When a neutral Ge vacancy in AgCuHgGeSe4 (I-4) (32-atom cell) is calculated with HSE, the computed width of the largest electronic gap close to EF is 0.614 eV and the computed gap between the highest occupied and lowest unoccupied levels is 0.000 eV.

When a neutral Va_Ge center (site 6 of 6) in Ge6STe5 (P1, No. 1) (supercell size: 24 atoms) is calculated with WC, the computed width of the largest electronic gap close to EF is 0.492 eV and the computed gap between the highest occupied and lowest unoccupied levels is 0.000 eV.

We ran BLYP on a neutral Va_Ga center in ordered Ga0.25Al0.75Sb (Pm, No. 6) (supercell size: 32 atoms) and found that its computed width of the largest electronic gap close to EF is 0.658 eV and its computed gap between the highest occupied and lowest unoccupied levels is 0.000 eV.

In experiments on undoped AlSb (F-43m), the band gap is 1.58 eV (indirect). We ran HSE on a B_Al center in AlSb (on 1 of 27 sublattice sites) and found that its computed width of the largest electronic gap close to EF is 1.358 eV and its computed gap between the highest occupied and lowest unoccupied levels is 1.358 eV.

When S substituting for O in BaSrCa2Sb2O (I4mm) (1 in 5) is calculated with HSE, the computed width of the largest electronic gap close to EF is 1.250 eV and the computed gap between the highest occupied and lowest unoccupied levels is 1.250 eV.

When a neutral Va_Cd center in Al2CdS3Se (P1, No. 1) (supercell size: 35 atoms) is calculated with HSE, the computed width of the largest electronic gap close to EF is 2.577 eV and the computed gap between the highest occupied and lowest unoccupied levels is 2.577 eV.

We ran PBEsol+D3(BJ) on ordered AlP0.5As0.5 (R3, No. 146) and found that its computed width of the largest electronic gap close to EF is 0.711 eV and its computed gap between the highest occupied and lowest unoccupied levels is 0.711 eV.

When a H_O center in AuOCl (R-3, No. 148) (on 1 of 12 sublattice sites) is calculated with HSE, the computed width of the largest electronic gap close to EF is 1.224 eV, the computed gap between the highest occupied and lowest unoccupied levels is 1.224 eV, the net spin magnetization integrated over the cell is 1 μB and the largest local magnetic moment (spin contribution) is 0.278 μB.

As measured, undoped ZrSiO4 (body-centred tetragonal, I41/amd) has a band gap of 6.5 eV (approximate experimental value). When a H_O center in ZrSiO4 (I41/amd, No. 141) (on 1 of 24 sublattice sites) is calculated with GGA-PBEsol, the computed width of the largest electronic gap close to EF is 4.109 eV and the computed gap between the highest occupied and lowest unoccupied levels is 0.161 eV.

When a neutral Cl vacancy in Fr2AgInCl6 (Fm-3m) (40-atom cell) is calculated with RS-DDH, the computed width of the largest electronic gap close to EF is 1.529 eV and the largest local magnetic moment (spin contribution) is 0.205 μB.

When ordered Mg0.5Cd0.5Te (Pmm2, No. 25) is calculated with HSE, the computed width of the largest electronic gap close to EF is 2.271 eV and the computed gap between the highest occupied and lowest unoccupied levels is 2.271 eV.

When an I_Te center (site 2 of 3) in ordered Hg0.6Zn0.4Te (F222, No. 22) (on 1 of 15 sublattice sites) is calculated with r²SCAN+D3(BJ), the computed width of the largest electronic gap close to EF is 0.317 eV and the computed gap between the highest occupied and lowest unoccupied levels is 0.000 eV.